Simulation summary

Task: estimate the MACE-MPA-0 (machine-learned potential) result for rhombohedral Pb4Cd2SnTe7 in #160.
Answer: volume 33 Å³ per atom

Task: estimate the SevenNet-l3i5 (machine-learned potential) result for tetragonal Ni2SnIn in #123 (remark: without LO-TO splitting).
Answer: highest-frequency Γ mode without LO–TO splitting 159 1/cm

Task: estimate the r2SCAN+SOC result for HfTa2V3C3 in P3m1.
Answer: E_form -0.6 eV atom⁻¹

Task: estimate the r²SCAN result for rhombohedral InGaSc2N4 in #160.
Answer: volume 14 Å³ per atom

Q: What does PBEsol+SOC give for hexagonal TaGe2 (tantalum digermanide) in #180 (+1.5% [0001]/[1-100] shear strain)?
A: The DOS within ~0.2 eV of EF is 0.370 states/eV per atom.

Task: estimate the r2SCAN+SOC result for Ti3LiAl2 in Cmmm.
Answer: E_form -0.2 eV atom⁻¹

Q: What does SevenNet-l3i5 (machine-learned potential) give for cubic RuRhP in #216?
A: The E_form is -0.5 eV atom⁻¹.

Q: What does HSE06 give for rhombohedral GaN (gallium nitride) in #160 (+1.6% biaxial strain parallel to (0001))?
A: The theoretical E_gap is 2.8 eV.
In the lab, unstrained GaN (P63mc) shows a band gap of 3.45 eV (298 K, direct).